optB86b-vdW on r2SCAN geometries gives a Si<sub>C</sub> center in V<sub>2</sub>AlC in P6<sub>3</sub>/mmc, hexagonal (remark: not checked against measurements) a solution energy (against bulk Si and diamond) of 3.97 eV.
r2SCAN+rVV10 on rescaled r2SCAN geometries gives one H atom captured by the C monovacancy in NbC in Fm-3m, cubic (H neighboring 6 Nb, incl. C vacancy formation, μ_H from H<sub>2</sub>(g), μ_C from pure C) (remark: not checked against measurements; the defect's cell may have distorted, which slightly raises its energy) a solution energy (without zero-point energy) of 0.14 eV and a solution energy (with zero-point energy from r2SCAN) of 0.12 eV.
r2SCAN on r2SCAN+rVV10 geometries gives one H2O molecule in Sc<sub>2</sub>O<sub>3</sub> in the amorphous state (lowest-energy solute site in one amorphous cell, centred 2.3 Å from the nearest atom of the solute-free host, minimum solute–host separation r(H–O) = 1.46 Å) (remark: not checked against measurements; a learned potential made the glass; for the intact gas, which may also react with the glass) a solution energy (from the free gas, negative if bound) of -0.48 eV.
RPBE on r2SCAN geometries predicts that an extra Sn atom in amorphous Ru50Ta50 (relaxed from the largest voids, mean over sites) (remark: not checked against measurements; a learned potential made the glass) has a solution energy (against bulk Sn) of 0.54 eV.
optB86b-vdW on r2SCAN geometries gives a Mo<sub>Si</sub> center in TaSi<sub>2</sub> in P6<sub>2</sub>22, hexagonal (element-rich limits at μ<sub>i</sub> = μ<sub>i</sub>(pure element) or where a vacancy formation energy reaches zero, other compounds neglected) (remark: not checked against measurements) a solution energy (Ta-rich, Mo from bulk Mo) of 1.54 eV and a solution energy (Si-rich, Mo from bulk Mo) of 2.22 eV.
r2SCAN on r2SCAN+rVV10 geometries gives one Ne atom in Si<sub>32</sub>C<sub>16</sub>O<sub>48</sub>H<sub>32</sub> supercell representing OSG (SiCOH) with one CH<sub>2</sub> bridge per three oxygen bridges (lowest-energy solute site in one amorphous cell, centred 2.53 Å from the nearest atom of the solute-free host, minimum solute–host separation r(Ne–H) = 2.58 Å) (remark: not checked against measurements; the glass is a bond-switching model) a solution energy (from the free gas, negative if bound) of -0.06 eV.
optB86b-vdW on r2SCAN geometries gives a Co<sub>Ta</sub> center in TaC in Fm-3m, cubic (remark: not checked against measurements) a solution energy (against bulk Co and bulk Ta) of 3.48 eV.
r2SCAN predicts that a Co<sub>Nb</sub> center in NbN in P-6m2, hexagonal (element-rich limits at μ<sub>i</sub> = μ<sub>i</sub>(pure element) or where a vacancy formation energy reaches zero, other compounds neglected) (remark: not checked against measurements) has a solution energy (Nb-rich, Co from bulk Co) of 3.56 eV and a solution energy (N-rich, Co from bulk Co) of 0.90 eV.